First-principles data

HSE06 on r2SCAN+rVV10 geometries gives the tetragonal polymorph of Hf0.5Zr0.5O2 (P42/nmc) with titanium replacing 12.5% of the host cations (Hf14Zr14Ti4O64 SQS supercell, one configuration, matched to the polar phase's (111) plane at +2% biaxial strain, own lowest-energy orientation) (remark: not checked against measurements; the tetragonal cell is distorted, and is tetragonal only on average) a calculated energy gap (counting any defect levels) of 4.77 eV.

HSE06 on r2SCAN+rVV10 geometries predicts that rock salt-type AlN:Ga,La (8.33% Ga, 8.33% La, relative to all cations) (unstressed, disorder represented by a single Al40Ga4La4N48 quasirandom cell) (remark: this method missed its lab check) has a calculated energy gap (counting any defect levels) of 3.91 eV.

DFT (LDA) predicts that polar orthorhombic (Pca21) HfO2 with Sc on 12.5% of the cation sites and W on 6.25% of the cation sites (stress-free, one quasi-random Hf26Sc4W2O64 cell) (remark: not checked against measurements) has a calculated energy gap (counting any defect levels) of 2.26 eV.

HSE06 on r2SCAN+rVV10 geometries predicts that ZrO2 in space group Pca2₁ (No. 29) ((101) film under 0% biaxial strain, lowest of the unconstrained polarization-reversal paths found, 32 f.u. reversed) has a calculated energy gap (at the transition state) of 5.85 eV.

DFT-r2SCAN gives Pca2₁ ZrO2 with Ga on 9.38% and V on 9.38% of the cation sites (unstressed, disorder represented by a single Zr26Ga3V3O64 quasirandom cell) (remark: not checked against measurements; the polar phase is strongly distorted) a calculated energy gap (counting any defect levels) of 2.32 eV.

HSE06 on r2SCAN+rVV10 geometries gives polar orthorhombic (Pca21) Hf0.5Zr0.5O2 with Lu on 6.25% of the cation sites and compensating vacancies on 1.56% of the O sites ((111) film at +2% biaxial strain, one quasi-random Hf15Zr15Lu2O63 cell, lowest unconstrained path found for polarization reversal in 32 formula units) a calculated energy gap (at the transition state) of 5.33 eV.

HSE06 on r2SCAN+rVV10 geometries predicts that rock salt Al0.67Sc0.33N with Zn on 8.33% of the cation sites and O on 8.33% of the anion sites (stress-free, one quasi-random Al28Sc16Zn4N44O4 cell) (remark: this method missed its lab check) has a calculated energy gap (counting any defect levels) of 2.71 eV.

HSE06 on r2SCAN+rVV10 geometries predicts that PtSSe stacked AbC AcB on a HfS2 layer, its S side down and Se side up (S-Pt-Se) (stacking order: bottom → top, anions: uppercase, in-plane lattices: strained to match) (remark: not checked against measurements) has a calculated energy gap of 1.73 eV.

HSE06 on r2SCAN+rVV10 geometries gives polar α-In2Se3-type monolayer Ga2Te3 covered with a monolayer of PtS2 (2×2 on √3×√3 R30°, polar layer lattice-matched by strain and polarized toward PtS2, contact on its tetrahedral side) (remark: not checked against measurements) a calculated energy gap of 0.37 eV.

HSE06 on r2SCAN+rVV10 geometries predicts that a bilayer of HfSSe (S-Hf-Se from the bottom) on HfSSe (Se-Hf-S from the bottom) in AcB CaB stacking (registry given bottom first, anions in caps) (remark: not checked against measurements) has a calculated energy gap of 1.48 eV.

HSE06 on r2SCAN+rVV10 geometries gives SrZrO3 in the perovskite structure with 1 Mg and 2 La substituting for Zr and Sr, respectively, per 8 f.u. (lowest in energy of the arrangements tried, cell shape and volume relaxed, space group P1) (remark: not checked against measurements) a calculated energy gap of 5.29 eV.

HSE06 on r2SCAN+rVV10 geometries predicts that Pca2₁ Hf0.5Zr0.5O2 with Ba on 6.25% and Ta on 12.5% of the cation sites (zero stress, one Hf13Zr13Ta4Ba2O64 SQS supercell, best unconstrained minimum-energy path found for switching 32 f.u.) (remark: the saddle is unconfirmed) has a calculated energy gap (at the transition state) of 5.19 eV.

HSE06 on r2SCAN+rVV10 geometries gives polar orthorhombic (Pca21) HfO2 with Si on 3.12% of the cation sites and Sn on 3.12% of the cation sites (stress-free, one quasi-random Hf30SiSnO64 cell) (remark: not checked against measurements) a calculated energy gap (counting any defect levels) of 5.60 eV.

HSE06 on r2SCAN+rVV10 geometries predicts that B3-type GaN with cation-site occupancies of 8.33% Sr and 8.33% Si (unstressed, disorder represented by a single Ga40Sr4Si4N48 quasirandom cell) (remark: this method missed its lab check) has a calculated energy gap (counting any defect levels) of 2.41 eV.

HSE06 on r2SCAN+rVV10 geometries predicts that 3.12 cat.% Ca-doped tetragonal ZrO2 (P42/nmc) with 1.56% compensating plus 3.12% uncompensated vacancies on the O sites (unstressed, disorder represented by a single Zr31CaO61 quasirandom cell) (remark: not checked against measurements) has a calculated energy gap (counting any defect levels) of 1.74 eV.

HSE06 on r2SCAN+rVV10 geometries predicts that tetragonal (P42/nmc) Hf0.25Zr0.75O2 with Y on 6.25% of the cation sites and compensating vacancies on 1.56% of the O sites (stress-free, one quasi-random Zr23Hf7Y2O63 cell) (remark: not checked against measurements) has a calculated energy gap (counting any defect levels) of 5.72 eV.

HSE06 on r2SCAN+rVV10 geometries gives wurtzite GaN with Li on 2.08% of the cation sites and Si on 4.17% of the cation sites (stress-free, one quasi-random Ga45Si2LiN48 cell, lowest unconstrained path found for polarization reversal in 48 formula units) a calculated energy gap (at the transition state) of 2.85 eV.

HSE06 on r2SCAN+rVV10 geometries predicts that polar o-HfO2 with 6.25% of the cations replaced by Sr and 3.12% of the O sites left vacant as compensation (Hf30Sr2O62 SQS supercell, one configuration, matched to the polar phase's (001) plane at +2% biaxial strain, own lowest-energy orientation) (remark: not checked against measurements) has a calculated energy gap (counting any defect levels) of 5.20 eV.

DFT-PBEsol predicts that perovskite SrHfO3 with 4 Sn for Hf in 8 formula units (one quasi-random cell, stress-free, space group P-1) (remark: not checked against measurements) has a calculated energy gap of 3.22 eV.

HSE06 on r2SCAN+rVV10 geometries gives polar orthorhombic (Pca21) ZrO2 with Lu on 6.25% of the cation sites and compensating vacancies on 1.56% of the O sites ((111) film at +2% biaxial strain, one quasi-random Zr30Lu2O63 cell, lowest unconstrained path found for polarization reversal in 32 formula units) a calculated energy gap (at the transition state) of 5.24 eV.

DFT (LDA) gives HfO2 in the non-polar Pbcn orthorhombic phase with uncompensated vacancies at 3.12% of the O sites (Hf32O62 supercell in its lowest-energy orientation, clamped to the -2% biaxially strained (001) plane of the polar phase) (remark: not checked against measurements) a calculated energy gap (counting any defect levels) of 1.06 eV.

HSE06 on r2SCAN+rVV10 geometries predicts that tetragonal (P42/nmc) ZrO2 with Al on 12.5% of the cation sites and compensating vacancies on 3.12% of the O sites (clamped to the polar phase's (111) plane at +2% biaxial strain, in its own lowest orientation, one quasi-random Zr28Al4O62 cell) (remark: not checked against measurements; the tetragonal cell is distorted, and is tetragonal only on average) has a calculated energy gap (counting any defect levels) of 5.41 eV.

HSE06 on r2SCAN+rVV10 geometries gives GaN (wurtzite), Be content 12.5% and Si content 12.5% of cation sites (zero stress, one Ga36Be6Si6N48 SQS supercell, best unconstrained minimum-energy path found for switching 48 f.u.) a calculated energy gap (at the transition state) of 3.35 eV.

r2SCAN+rVV10 gives Al:HfO2 in the non-polar Pbcn phase, with Al on 12.5% of cation sites and compensating V_O on 3.12% of O sites (Hf28Al4O62 SQS supercell, one configuration, matched to the polar phase's (001) plane at -2% biaxial strain, own lowest-energy orientation) (remark: not checked against measurements) a calculated energy gap (counting any defect levels) of 4.50 eV.